Q: What does DD-PBE0 on HSE06 geometries give for Zn on the Ga site in beta-gallium oxide (C2/m, no. 12) (charge 0, spin 1/2, on the Ga site with 4 O at a mean 1.84 Å, about Cs symmetry, nucleus: Zn with 4 O at 1.89 to 2.02 Å, part of the defect, 2.02 Å from the atom with the most spin) (remark: the isotropic part lacks core polarization)?
A: The isotropic ⁶⁷Zn hyperfine coupling a is -17.9 MHz and the axial ⁶⁷Zn hyperfine coupling b (A∥ = a + 2b) is 2.87 MHz.

Task: estimate the PBEsol result for the 180° domain wall on the (10-10) plane in wurtzite CuBr (zigzag-oriented inversion boundary, IDB* structure) (remark: not checked against measurements).
Answer: change in polarization across the wall 60.4 μC/cm²

Task: estimate the ωB97M-V//ωB97X-D3(BJ) result for gaseous CoCl2(AsH3) (name: (arsine)dichlorocobalt).
Answer: ground-state spin multiplicity 4

Task: estimate the PBEsol result for F-for-O substitution in a monoclinic HfO2(010) stack with Pt(111) electrodes on both sides (distance to the outermost electrode plane 2.4 Å, interface 1, neighbours: 2 Hf, 1 Pt, sheet density 9.4×10¹³ cm⁻²) (remark: one site in one model).
Answer: number of Bader electrons that the electrode gains from the defect 0.33 and Bader charge of the F atom -0.78 e

Task: estimate the r2SCAN+rVV10 result for C on the Se site in cristobalite-like germanium diselenide (I-42d, no. 122).
Answer: Bader charge of the C atom (defect charge 0) -1.02 e, Bader charge of the C atom (defect charge -1) -1.02 e and Bader charge of the C atom (defect charge -2) -1.12 e

Task: estimate the RPBE ΔSCF on r2SCAN+rVV10 geometries result for an F atom (bonded to Al and Ru of the surface) of reacted SF4 (split into FS (on Ru), F (on Al) and 2 × F (on Al and Ru)) on bare RuAl (110) substrate (surface coverage 1.00 nm⁻²) (remark: not checked against measurements; other products may be lower).
Answer: core-level F 1s binding-energy shift (relative to F bonded to S in gaseous SF4, the mean over its unlike such atoms, after adding the adsorbate-free surface's work function) -5.02 eV

Task: estimate the transition-state theory on r2SCAN+rVV10 result for bis(ethylbenzene)molybdenum adsorbed on a full inhibitor layer of bis(dimethylamino)dimethylsilane (bound by SiMe2(NMe2)2 → SiC4H12N* + C2H6N*; 1.3 per nm²), less one molecule per cell, on clean tungsten (110) surface (lateral cell area 1.48 nm², under 10 Pa of gas) (remark: not checked against measurements; a structure isn't fully relaxed; crowded by its periodic images; with estimated vibrations).
Answer: log10 of the equilibrium fractional coverage by the intact molecule, ignoring reactions (250 °C) 0.0

Task: estimate the optB88-vdW//rev-vdW-DF2 result for the reaction Rh(EtCp)(cod)* → Rh(cyclo[CH2CH2CHCHCH2CHCHCH])(EtCp)* + H* on Rh(111) (cod: 1,5-cyclooctadiene) (remark: the same calculation in rev-vdW-DF2 missed its lab check).
Answer: activation barrier from the adsorbed reactant 0.65 eV and energy of the transition state relative to the gas-phase reactant -0.97 eV

Q: What does rev-vdW-DF2 give for cyclo[CH(O)CHCHCHCHCH]_ad + O_ad → cyclo[CCHCH(O)CHCHCH]_ad + OH_ad on the (0001) surface of Ru (remark: this method missed its lab check)?
A: The activation barrier from the separately adsorbed reactants is 1.78 eV.

Task: estimate the LDA result for zinc blende GaN with Lu on 25% of the cation sites (stress-free, one quasi-random Ga36Lu12N48 cell) (remark: not checked against measurements).
Answer: energy relative to the wurtzite phase 57.4 meV per formula unit

Task: estimate the r2SCAN result for an O vacancy holding one H in amorphous In-Ga-Zn oxide (In:Ga:Zn = 1:1:2) (charge 0, with H bonded to Zn at 1.77 Å, In at 1.93 Å, and 2.65 Å from the nearest O) (remark: a learned potential made the glass).
Answer: Bader charge of H -0.46 e

Q: What does HSE06 ΔSCF on r2SCAN+rVV10 geometries give for a surface Zn atom (bonded to 4 O, and to O of the adsorbate; 2.4 Å below the adsorbate-free surface's top heavy atom) beside the adsorbed product of the step O-AlCl2* + H2O → O-AlCl(OH)* + HCl (earlier: AlCl3 monomer binds at O-H and loses Cl as HCl) on amorphous InGaZnO4 bearing 6.9 OH groups per square nanometer (surface coverage 0.86 nm⁻²) (remark: its lab check passed, but had no case like this; one small patch, and a learned potential made the glass; the surface is metastable, as it has a lower form; its calibration, in a metal, may not carry over; the product may have lower forms)?
A: The core-level Zn 2p3/2 binding energy (from the vacuum level of the adsorbate-free surface, calibrated to one measured line) is 1025.85 eV.